First-principles data

* Ga4B6O15 [R3]: DFT-r2SCAN shear elastic modulus 59.0 GPa, Young's modulus (Y) 147 GPa, Poisson ratio 0.25, D$_{calc}$ 3.64 g/cc, hydrostatic bulk modulus 87.4 GPa, universal anisotropy 1.4
* Sc2AsSe [Pmmn]: DFT-r2SCAN shear elastic modulus 58.4 GPa, Young's modulus (Y) 143 GPa, Poisson ratio 0.23, D$_{calc}$ 4.94 g/cc, hydrostatic bulk modulus 87.6 GPa, universal anisotropy 0.46
* VNi$_4$Pt$_4$ [I4/mmm, #139]: DFT-r2SCAN shear elastic modulus 104 GPa, Young's modulus (Y) 272 GPa, Poisson ratio 0.31, D$_{calc}$ 15.2 g/cc, hydrostatic bulk modulus 242 GPa, universal anisotropy 0.45
* YRh3P [I4mm]: DFT-r2SCAN shear elastic modulus 56.8 GPa, Young's modulus (Y) 154 GPa, Poisson ratio 0.36, D$_{calc}$ 8.71 g/cc, hydrostatic bulk modulus 181 GPa, universal anisotropy 0.48
* LiCo$_6$Ge$_6$ [P6/mmm, #191]: DFT-r2SCAN shear elastic modulus 105 GPa, Young's modulus (Y) 261 GPa, Poisson ratio 0.25, D$_{calc}$ 8.06 g/cc, hydrostatic bulk modulus 170 GPa, universal anisotropy 0.06; vs experimental value: density 7.67 g/cm³
* Y$_3$ZrAl$_8$ [R3m, #160]: DFT-r2SCAN shear elastic modulus 77.7 GPa, Young's modulus (Y) 182 GPa, Poisson ratio 0.17, D$_{calc}$ 4.07 g/cc, hydrostatic bulk modulus 93.4 GPa, universal anisotropy 0.04
* rhombohedral K$_2$Sn$_2$O$_3$ [R-3m, #166]: DFT-r2SCAN shear elastic modulus 24.4 GPa, Young's modulus (Y) 58.7 GPa, Poisson ratio 0.20, D$_{calc}$ 4.05 g/cc, hydrostatic bulk modulus 31.0 GPa, universal anisotropy 1.0; vs experimental value: density 3.98 g/cm³ (rhombohedral)
* PrCuCd [P-62m, #189]: DFT-r2SCAN shear elastic modulus 22.0 GPa, Young's modulus (Y) 59.6 GPa, Poisson ratio 0.35, D$_{calc}$ 7.77 g/cc, hydrostatic bulk modulus 68.0 GPa, universal anisotropy 0.97
* TiV$_4$Mo$_5$ [P4/mmm, #123]: DFT-r2SCAN shear elastic modulus 43.5 GPa, Young's modulus (Y) 122 GPa, Poisson ratio 0.41, D$_{calc}$ 8.35 g/cc, hydrostatic bulk modulus 221 GPa, universal anisotropy 2.4
* Ba$_8$SrIn$_4$N [I4/m, #87]: DFT-r2SCAN shear elastic modulus 10.2 GPa, Young's modulus (Y) 25.9 GPa, Poisson ratio 0.27, D$_{calc}$ 4.76 g/cc, hydrostatic bulk modulus 18.7 GPa, universal anisotropy 0.46
* SrGeV$_2$O$_8$ [P-3, #147]: DFT-r2SCAN shear elastic modulus 34.7 GPa, Young's modulus (Y) 79.5 GPa, Poisson ratio 0.15, D$_{calc}$ 3.98 g/cc, hydrostatic bulk modulus 31.5 GPa, universal anisotropy 1.6
* barium zinc fluoride [Pnma, #62]: DFT-r2SCAN shear elastic modulus 27.1 GPa, Young's modulus (Y) 70.4 GPa, Poisson ratio 0.30, D$_{calc}$ 5.23 g/cc, hydrostatic bulk modulus 55.0 GPa, universal anisotropy 0.77